Fe14InGe (space group P4/mmm) by r2SCAN meta-GGA -> density 7.97 g/cm³, energy above competing phases 123 meV/atom, cohesive energy 4.38 eV/atom, states at Fermi level 0.61 per eV per atom
Ta2Te3 (space group C2/m) by r²SCAN+D4 -> density 9.22 g/cm³, energy above competing phases -22 meV/atom, states at Fermi level 0.32 per eV per atom
trigonal Sc<sub>3</sub>SiS<sub>2</sub> (space group P-3m1) by r2SCAN meta-GGA -> density 3.35 g/cm³, energy above competing phases 61 meV/atom, cohesive energy 5.43 eV/atom, states at Fermi level 0.33 per eV per atom
orthorhombic Y<sub>2</sub>NiIn<sub>2</sub>Sn<sub>4</sub> (space group Cmmm) by r²SCAN+rVV10 -> density 7.30 g/cm³, energy above competing phases 21 meV/atom, cohesive energy 4.16 eV/atom, states at Fermi level 0.42 per eV per atom